Simulation summary

| Crystal | Symmetry | System | Functional | Remark | Result |
|---|---|---|---|---|---|
| silver–platinum neutral-atom pair in isolation | - | lowest electronic state found, classical scattering by the repulsive part of the potential, by centre-of-mass energy | scalar-relativistic PBE0 | not checked against measurements | MTCS at 100 eV 5.43 Å²; MTCS at 300 eV 3.56 Å²; MTCS at 1000 eV 2.07 Å²; MTCS at 3000 eV 1.18 Å² |
| O vacancy near the interface of SiO₂ on both polar faces of 4H-SiC | - | 5.3 Å into the amorphous SiO2 from interface 2, the C face, (000-1), of 4H-SiC against SiO2, at a site bonded to 2 Si | DFT-HSE06 | one site in one model; shallow levels aren't counted | stable charge state q at EF = EV (4H-SiC) 2 e; defect charge state with the Fermi level at the conduction band edge of 4H-SiC 0.00 e |
| Ta2N | P-3m1 | randomly placed Cu atoms on Ta sites, 3.0 per 100 lattice sites, or 5% of the Ta sites | DFT-PBEsol | - | Fermi-level DOS per atom 0.39 states/(eV atom) |
| melt-quenched amorphous InGaZnO₄ (quench rate 270 K/ps) | - | In atom (bonded to 6 O; 3.22 Å from the defect) at interstitial H (charge -1; as H on metal; nearest metals Ga at 1.7 Å, Zn at 1.8 Å, Zn at 2.6 Å, In at 3.0 Å and Ga at 3.1 Å) | DFT-r2SCAN | such values missed their lab check, which had only other elements; a learned potential made the glass; usually not the lowest form at this charge | ¹¹⁵In quadrupolar coupling constant C_Q -181 MHz; asymmetry ηQ of the quadrupole coupling tensor 0.68 |